| formula | case | theory | remark | result | experiment |
|---|---|---|---|---|---|
| H-terminated diamond (110) with an Yb3Si5 overlayer | - | r2SCAN with HSE06 band edges | this method failed its lab check | n-SBH 3.91 eV; p-SBH 1.38 eV | - |
| β-gallia-structured Ga2O3 (100) covered by Pd (111) | - | r2SCAN+rVV10 with HSE06 band edges | - | n-SBH 1.07 eV | Pd on Ga2O3 (β): Schottky barrier for electrons = 1.27 eV (1.1e+17 carriers per cm³, n-type, e-beam evaporated contact, ideality factor 1.05, I-V) |
| SrPd2 (100)/t-HfO2 (001) interface | - | r2SCAN+rVV10 with HSE06 band edges | this method failed a lab check: a barrier's change between two metals on one substrate | n-SBH 1.73 eV; p-SBH 4.57 eV | - |
| Pnma NiGe(001) on F-43m CdTe(100) | - | r2SCAN+rVV10 with HSE06 band edges | this method failed a lab check: a barrier's change between two metals on one substrate | n-SBH 0.64 eV; p-SBH 0.65 eV | - |
| TmMg (100)/SiGe (110) interface | - | r2SCAN+rVV10 with HSE06 band edges | this method failed a lab check: a barrier's change between two metals on one substrate; 4f levels left out | n-SBH 0.52 eV; p-SBH 0.48 eV | - |
| Ir2P (100)/SrS2 (001) interface | - | r2SCAN+rVV10 with HSE06 band edges | this method failed a lab check: a barrier's change between two metals on one substrate | n-SBH 1.75 eV; p-SBH 0.63 eV | - |
| CoAl on GaSb(001) | - | r2SCAN with HSE06 band edges | this method failed a lab check: a barrier's change between two contacts on one III–V crystal; this method failed a lab check: a barrier's change between two nitrides or other such compounds on Si or Ge | n-SBH 0.34 eV; p-SBH 0.20 eV | - |
| 4H-SiC (0001) with a Mg overlayer | - | r2SCAN with HSE06 band edges | this method failed its lab check | n-SBH 1.01 eV; p-SBH 2.13 eV | Mg on SiC (6H): Schottky barrier for electrons = 0.33 eV ((000-1) face, n-type, C-face, as-deposited contact) |
| CdZnTe2 (001) with a Ti2AlN overlayer | - | r2SCAN with HSE06 band edges | this method failed a lab check: a barrier's change between two contacts on one III–V crystal; this method failed a lab check: a barrier's change between two nitrides or other such compounds on Si or Ge | n-SBH 0.67 eV; p-SBH 0.81 eV | - |
| Cu2O (111) covered by Tl (0001) | - | r2SCAN+rVV10 with HSE06 band edges | - | n-SBH 0.84 eV | - |
| Mg (0001)/antimonene monolayer | - | r2SCAN+rVV10 with HSE06 band edges | this method failed a lab check: a barrier's change between two contacts, against spectra | n-SBH 0.684 eV; p-SBH 0.785 eV | - |
| BAs (110) with a Pd2As overlayer | - | r2SCAN with HSE06 band edges | this method failed its lab check | n-SBH 1.45 eV; p-SBH 0.32 eV | - |
| SiGe (110) with a NbCrN overlayer | - | r2SCAN with HSE06 band edges | this method failed its lab check | n-SBH 0.61 eV; p-SBH 0.42 eV | - |
| ZnSe (110) with an YRh5 overlayer | - | r2SCAN with HSE06 band edges | this method failed its lab check | n-SBH 0.77 eV; p-SBH 1.52 eV | - |
| B in place of Si at the interface of NiSi2(110) on Si(110) | 1.59×10¹⁴ per cm² | DFT-r2SCAN | a nearly equal site gives another shift; an idealized interface; this method failed its lab check | Schottky barrier height for electrons, φBn 0.70 eV; valence-band Schottky barrier 0.08 eV | - |
| TaNi3 (010)/LaOF (100) interface | - | r2SCAN+rVV10 with HSE06 band edges | this method failed a lab check: a barrier's change between two metals on one substrate | n-SBH 1.94 eV; p-SBH 4.45 eV | - |